DFT results

At the PBEsol level, a neutral vacancy on the O sublattice (site 3 of 4) in TiZrO4 (#11) (24-atom cell) shows a mean outward shift of the defect site's first shell of neighbours of 0.024 Å and a largest shift of a host atom of 0.215 Å.
At the LDA level, a neutral vacancy on the Hf sublattice in ZrHfO4 (#115) (under +2.4% of biaxial strain in the (001) plane, 48-atom cell) shows a mean outward shift of the defect site's first shell of neighbours of 0.104 Å and a largest shift of a host atom of 0.253 Å.
At the PBE+D3(BJ) level, a neutral vacancy on the Se sublattice in SnSSe (#186) (under +1.6% of biaxial strain in the (0001) plane (on the ordered crystal's own axes), 24-atom cell) shows a mean outward shift of the defect site's first shell of neighbours of 0.016 Å and a largest shift of a host atom of 0.638 Å.
At the PBEsol level, a neutral vacancy on the Sb sublattice (site 1 of 2) in Ga2AsSb (#160) (32-atom cell) shows a mean outward shift of the defect site's first shell of neighbours of -0.318 Å and a largest shift of a host atom of 0.528 Å.
According to PBEsol, a neutral Fe vacancy in NbFeB (P31m) (27-atom cell) has a mean outward shift of the defect site's first shell of neighbours of -0.006 Å and a largest shift of a host atom of 0.105 Å.
At the PBEsol level, a neutral Te antisite on the Ir site (site 1 of 3) in Ir3Te4Se4 (#2) (33-atom cell) shows a mean outward shift of the defect site's first shell of neighbours of 0.315 Å and a largest shift of a host atom of 0.481 Å.
At the PBE level, a neutral N vacancy in TiNbN2 (P-6m2) (36-atom cell) shows a mean outward shift of the defect site's first shell of neighbours of 0.025 Å and a largest shift of a host atom of 0.071 Å.
At the PBE+D3(BJ) level, a neutral vacancy on the Ga sublattice (site 1 of 2) in gamma-GaSe (28-atom cell) shows a mean outward shift of the defect site's first shell of neighbours of -0.359 Å and a largest shift of a host atom of 1.224 Å.
At the PBEsol level, a neutral vacancy on the Ge sublattice in MgGeTi2O6 (#146) (40-atom cell) shows a mean outward shift of the defect site's first shell of neighbours of 0.080 Å and a largest shift of a host atom of 0.358 Å.
According to LDA, a neutral Ge antisite on the Si site (site 1 of 2) in GeSi3O8 (#5) (24-atom cell) has a mean outward shift of the defect site's first shell of neighbours of 0.117 Å and a largest shift of a host atom of 0.146 Å.
At the PBEsol level, a neutral vacancy on the Ir sublattice in PtIrSi2 (#26) (32-atom cell) shows a mean outward shift of the defect site's first shell of neighbours of -0.053 Å and a largest shift of a host atom of 0.133 Å.
According to r2SCAN, a neutral Sb antisite on the In site (site 6 of 6) in In6AsSb5 (#156) (36-atom cell) has a mean outward shift of the defect site's first shell of neighbours of 0.129 Å and a largest shift of a host atom of 0.180 Å.